Calculated properties

| Formula | Space group | System | Theory | Remark | Result | measured |
|---|---|---|---|---|---|---|
| TaS2 | R-3m | -2% uniaxial strain along [0001] | MS-PBEl | - | near-Fermi-level density of states (DOS, window half-width ≈ 0.2 eV) 0.508 states/eV per atom | - |
| Hf4Ni4BiSb3 | Pmm2, No. 25 | - | r²SCAN+rVV10 | - | calculated electronic band gap 0.00 eV | - |
| CaB2GeO6 | R-3 | - | MACE-MPA-0 (machine-learned potential) | without LO-TO splitting | highest phonon wavenumber at q = 0 (without LO–TO splitting) 1181 cm-1 | - |
| Ta8Ni3Pt | P422, No. 89 | - | EAM (force field) | - | mean atomic volume 16.0 Å^3/atom | - |
| CoAuAg4Sn6 | P-3m1 | - | r2SCAN meta-GGA | - | mean atomic volume 21.9 Å^3/atom | - |
| WRu4NiAl2 | R-3m | +2.4% biaxial strain in the (10-10) plane | HSEsol | - | near-Fermi-level density of states (DOS, window half-width ≈ 0.2 eV) 0.474 states/eV per atom | - |
| CoNi5 | C2/m, No. 12 | -2% (001) biaxial strain | optB88-vdW | - | near-Fermi-level density of states (DOS, window half-width ≈ 0.2 eV) 1.248 states/eV per atom; electron spin polarization in an energy window around EF -75.28 %; largest atomic spin magnetic moment 1.633 μ_B | - |
| C12H8Br2AgN4 | P-1 | - | r²SCAN+D3(BJ) | doubtful: the cells may be in different spin or electronic states, so their differences needn't come from the stated change | E_form 0.01 eV atom⁻¹ | - |
| Sn3Ge7Pb6 | R3m, No. 160 | - | DFT (PBEsol) | - | near-Fermi-level density of states (DOS, window half-width ≈ 0.4 eV) 0.200 states/eV per atom | - |
| TaRh | P21/m | - | PET-OMat-S (machine-learned potential) | - | Voigt–Reuss–Hill shear modulus 69.72 GPa; Hill-averaged Young's modulus 189.4 GPa; νH 0.359; longitudinal sound velocity vl (polycrystalline) 4.646 km/s; polycrystalline transverse sound velocity 2.181 km/s; elastic Debye temperature θD 289.6 K | - |
| Co4LiIn3 | P4/mmm, No. 123 | - | r²SCAN+rVV10 | - | calculated electronic band gap 0.00 eV | - |
| Co5Pd | P-3m1, No. 164 | - | WC | - | net magnetic moment μ 1.48 Bohr magnetons per atom | - |
| In3Ga4AlP8 | Pm, No. 6 | - | mBJ | - | median energy of optical transitions 5.074 eV | - |
| NiSn8 | P-62m | - | r2SCAN meta-GGA | - | E_form 0.12 eV atom⁻¹ | - |
| CsCl-type VRu | - | - | DFT-LDA | - | C44 110.2 GPa; νH 0.368; longitudinal sound velocity vl (polycrystalline) 6.401 km/s; polycrystalline transverse sound velocity 2.927 km/s; elastic Debye temperature θD 418.2 K | - |
| TiNb2Pb | P42/mmc, No. 131 | - | PET-OMat-S (machine-learned potential) | without LO-TO splitting | highest phonon wavenumber at q = 0 (without LO–TO splitting) 273 cm-1 | - |
| NbAl2 | P6422 | - | r2SCAN meta-GGA | - | near-Fermi-level density of states (DOS, window half-width ≈ 0.2 eV) 0.708 states/eV per atom | - |
| Ba2CoPtN | P4/mmm | at 6 GPa | DFT (PBEsol) | - | lattice constant a 5.437 Å; unit-cell edge length c 3.435 Å; theoretical density 8.876 g cm⁻³; average distance from each atom to its closest neighbor 2.417 Å; shortest bond length from Co to its first coordination sphere 1.717 Å; longest Co bond length in the first coordination shell 1.717 Å | - |
| LaY2ScP4 | Imma, No. 74 | -1.5% (001) biaxial strain | DFT (PBEsol) | - | mean atomic volume 21.9 Å^3/atom | - |
| Hg2ZnSb2 | P3m1, No. 156 | - | DFT (PBEsol) | - | mean atomic volume 25.1 Å^3/atom | - |
| TaW3Se8 | Pmm2, No. 25 | -1.6% (010) biaxial strain | rev-vdW-DF2 | - | calculated electronic band gap 0.00 eV | - |
| B4PBiSb2 | Pmm2 | - | HSE12s | - | calculated electronic band gap 0.44 eV | - |
| Mg2AlSbN4 | Pmn21 | -1.5% uniaxial strain along [001] | r2SCAN meta-GGA | - | hole effective mass (harmonic mean over directions) 1.482 m0; E_strain 1.942 meV/atom; σ (uniaxial, tension positive) -3.122 GPa | - |
| Hg3Zn3Se4Te2 | Cm, No. 8 | +0.8% (100) biaxial strain | HSE06 hybrid DFT | - | calculated electronic band gap 0.74 eV | - |
| Mg2ZrMnN4 | P2/m | - | PBEsol+DMFT | - | largest long-lived d-shell local moment in the paramagnetic state 3.040 μ_B; largest instantaneous d-shell magnetic moment 3.277 μ_B | - |
| AlIn2Ga2N5 | Immm, No. 71 | - | SevenNet-0 (machine-learned potential) | - | mean atomic volume 11.1 Å^3/atom | - |
| ilmenite-type zinc metatitanate | R-3, No. 148 | +1% uniaxial strain parallel to [0001] | revTPSS | - | calculated electronic band gap 3.26 eV | unstrained ZnTiO3 (R-3): band gap = 3.1 eV |
| ScAl6BN8 | P3m1, No. 156 | - | SCAN | doubtful: it includes the strain energy of another functional's geometry | E_form -1.44 eV atom⁻¹ | - |
| Cs3NbO4 | Imm2, No. 44 | +0.75% (001) biaxial strain | HSE06 hybrid DFT | - | calculated electronic band gap 4.76 eV | - |
| YZnAl4 | F-43m, No. 216 | - | HSE06 hybrid DFT | doubtful: it includes the strain energy of another functional's geometry | E_form -0.15 eV atom⁻¹ | - |
| Pb6SiO8 | F-43m, No. 216 | - | HSE06 hybrid DFT | - | lattice constant a 10.68 Å; theoretical density 7.630 g cm⁻³; average distance from each atom to its closest neighbor 1.995 Å | - |
| RhPdAs | P4/nmm | - | DFT (PBEsol) | - | near-Fermi-level density of states (DOS, window half-width ≈ 0.2 eV) 0.147 states/eV per atom | - |